First-principles data

Compound; System; Functional; Remark; Principal ¹¹B hyperfine value (smallest in size) [MHz]; Principal ¹¹B hyperfine value (middle in size) [MHz]; Principal ¹¹B hyperfine value (largest in size) [MHz]; Core-polarization part of the isotropic ¹¹B hyperfine coupling [MHz]
c-BN; Ni(B) center, charge +1, spin 1, about Cs symmetry, nucleus: B with 4 N at 1.55 to 1.56 Å, 2.63 Å from the atom with the most spin, mean of 3 alike; HSE; in a test radical the isotropic part was over 25% off the all-electron value; 2.57; 2.75; 5.56; -0.20